DFT results

When an O atom (neighbours Ga at 1.82 Å (which has 4 O), In at 2.05 Å (5 O), In at 2.25 Å (4 O); 3.21 Å from the defect) at an O vacancy holding one H (charge -1; as H on metal; the missing O was bonded to 2 In and 1 Ga; nearest metals In at 1.9 Å, Ga at 1.9 Å, In at 2.1 Å, Zn at 3.9 Å and Zn at 3.9 Å) in InGaZnO4 (amorphous, low density, 5.53 g/cm³) is calculated with HSE06 on r2SCAN geometries (remark: such values missed their lab check; a learned potential made the glass; metals trap two of the electrons, and in HSE06 such forms are almost never as stable as charge +1), the quadrupole coupling C_Q of ¹⁷O is 4.40 MHz and the field-gradient asymmetry η is 0.33.